formula  space group  system  method  remark  result
rhombohedral Cl1 Mg2 N1  R-3m  -  r2SCAN+rVV10  -  enthalpy of formation -1.45 eV atom⁻¹
hexagonal Co5 Fe1 Ge3  P6<sub>3</sub>/mcm  -  r2SCAN  -  mean atomic volume 11.6 Å³/atom
monoclinic Ba1 Bi1 Lu1 O6 Sr1  Pc  -  r2SCAN  -  depth of the in-gap state of the self-trapped hole 1.25 eV; self-trapped hole (STH) binding energy 0.333 eV
tetragonal Hf2 Hg1 Mo1  P4/mmm  -  r2SCAN  -  calculated energy band gap 0.00 eV
monoclinic Br17 K3 Nb6 S1  C2/c  -  r2SCAN+rVV10  -  magnetization M 0.00 Bohr magnetons per atom
inverse spinel MgGa2O4  Imma  -  r2SCAN  -  r2SCAN-calculated ε<sub>inf</sub> 3.58
cubic Ge1 Ta1  P2<sub>1</sub>3  N interstitial (N<sub>i</sub>)  r2SCAN  -  binding energy of a single interstitial N atom -0.64 eV; ΔV<sub>rel</sub>(N_i) 9.7 Å³; net spin moment change of the simulation cell after inserting one nitrogen atom 0.00 μ_B
Zr12Al12C4S  F-43m  no spin  r2SCAN  -  mean atomic volume 16.7 Å³/atom
stannite-type Cu<sub>2</sub>ZnSnS<sub>4</sub>  -  Na interstitial (Na<sub>i</sub>)  a hydrogen-like model (on r2SCAN's band mass)  a hydrogen-like estimate  donor level below the CBM 0.02 eV; distance of the deepest charge transition level from the closer band edge 0.02 eV
monoclinic Cu1 In1 O8 W2  C2/c  -  r2SCAN  -  magnetization M 0.00 Bohr magnetons per atom
triclinic F48 Ga7 Ta8 Tc1  P1  -  HSE06  -  calculated energy band gap 1.81 eV
hexagonal In3 Pt2 Sc3  P-62m  -  r2SCAN  -  elongation ratio of the Wulff shape 1; degree of flatness of the equilibrium particle shape 1.061; percentage area of the main crystallographic form in the equilibrium habit 53 %; ⟨γ⟩_Wulff 1.27 J m-2; formation energy of a 5 nm nanoparticle -0.757 eV atom⁻¹; degree of sphericity of the equilibrium crystal habit 0.95
(0001) trigonal Au3 Rb1 Se2 surface  P-3m1  -  r2SCAN+rVV10  -  ionization potential (IP) 3.99 eV
tetragonal Bi3 N1 Sr5  I4/mcm  -  r2SCAN+rVV10  -  mean atomic volume 33.4 Å³/atom
rhombohedral Rh1 S32 Ti15  R3m  -  r2SCAN  -  mass per unit volume 3.27 g cm⁻³; energy above the convex hull of competing phases 31 meV per atom; cohesive energy per atom 4.96 eV atom⁻¹; density of states at the Fermi energy 0.18 per eV per atom
orthorhombic O7 Sn2 Sr3  Cmcm  -  HSE06  -  magnetization M 0.00 Bohr magnetons per atom